Simulation summary

Within HSE06 on r2SCAN geometries, an In atom (bonded to 5 O; 2.97 Å from the defect) at an O vacancy holding one H (charge -1; as H on metal; the missing O was bonded to 1 In, 1 Ga and 2 Zn; nearest metals Ga at 1.2 Å, Ga at 1.7 Å, Ga at 2.8 Å, Zn at 3.0 Å and In at 3.3 Å) in a-InGaZnO4 cooled at a rate of 3 × 10¹² K/s (remark: such values missed their lab check, which had only other elements; a learned potential made the glass; it may ionize in a larger cell; metals trap two of the electrons, and in HSE06 such forms are almost never as stable as charge +1) is found to have a nuclear quadrupole interaction constant C_Q(¹¹⁵In) of -142 MHz.